compound, symmetry, theory, remark, K0 [GPa], measured
ordered Ga0.5Al0.5P0.5Sb0.5, P-4m2, GGA-PBEsol, -, 66, -
B2 MgY, Pm-3m, GGA-PBEsol, -, 43, bulk modulus = 42 GPa (Voigt average from measured stiffnesses)
CaCu2SiP, I4mm, HSE, -, 93, -
ordered Zr0.5Ti0.5VO4, P1, GGA-PBEsol, -, 190, -
MoPt2Ni2, C2/m, HSE, -, 270, -
Rb2Pb2STe2, C2/m, GGA-PBEsol, -, 16, -
Li3Lu3ZnAg2, P-6, SevenNet-l3i5 (machine-learned potential), -, 54, -
ordered InAs0.8Sb0.2, Imm2, PET-OMAD-S (machine-learned potential), -, 50, -
ScZrN, P-6m2, GGA-PBEsol, -, 127, -
MnVCo6Si4, C2/m, SevenNet-0 (machine-learned potential), doubtful: it relaxed to a cell whose proportions differ from the given one's by over 8%, 248, -
Rb3BiF6, R3, vdW-DF-cx, -, 31, -
BaAuSnGe2, I4mm, SevenNet-l3i5 (machine-learned potential), -, 55, -